Computed values

Formula, Space group, System, observed, Method, Remark, Result
ordered In0.5Al0.5As0.5Sb0.5, Pmm2, +2.4% uniaxial deformation along [010], -, HISS+SOC, -, calculated VBM–CBM gap 1.02 eV
InGaTlSb3, Cc, -, -, r²SCAN+D4, -, volume 33.2 Å^3/atom
MgCd2STe2, I-4m2, -, -, DFT (LDA), -, CBM effective mass 0.12 m₀
BaRh2Sn, R-3m, -, -, DFT-r2SCAN, -, min. optical phonon freq. at Γ (imag. as negative) 55.80 cm^-1; e-ph resistivity at room temperature (I ∥ ab) 27.07 μΩ·cm; phonon-induced electrical resistivity in the c direction at room temperature 468.8 μΩ·cm; total EPC strength λ 0.693; electron mean free path at room temperature 4.257 nm
Sr2YAgSe4, P2/m, 4 GPa, -, DFT-r2SCAN, -, "min. optical phonon freq. at Γ (imag. as negative) 34.96 cm^-1; ε_∞ (isotropic average) 6.266; n_avg (long-wavelength limit, mean over directions) 2.503"
MgTe, F-43m, "+2% uniaxial strain along [001], other dimensions held", "unstrained MgTe (phase not stated): zone-centre TO phonon 235 cm⁻¹ (300 K, Raman spectroscopy)", DFT-r2SCAN, without LO-TO splitting, highest-frequency Γ mode without LO–TO splitting 232 cm^-1
ordered Cs0.5Rb0.5CaSb, P4mm, -, -, DFT-r2SCAN, -, ε(0) 10.5
Al2Se5, C2/m, -3% uniaxial strain along [010], -, DFT (LDA), -, volume 23.3 Å^3/atom
CaGe3S4, Pm, "+2.4% biaxial strain in (010), no Poisson relaxation", -, rVV10, -, mean nearest-neighbour (NN) spacing 2.583 Å; minimum first-shell distance around Ge 2.531 Å; longest Ge bond length in the first coordination shell 3.219 Å
LaNbSe4, C2/c, -, -, DFT-HSE06, -, calculated smallest direct gap 0.516 eV
TaGa3, Fmmm, -, -, DFT-r2SCAN, -, density of states within about 0.4 eV of the Fermi energy 0.198 states/eV per atom; largest normal-mode wavenumber at the simulation cell's Brillouin-zone center 244.2 cm^-1
SrCl2, Pnma, -, "SrCl2 (Fm-3m): formation enthalpy -828 kJ/mol, or -2.86 eV/atom (standard enthalpy, from Born-Haber cycle data)", r²SCAN+D3(BJ), -, ΔH_f -2.91 eV atom⁻¹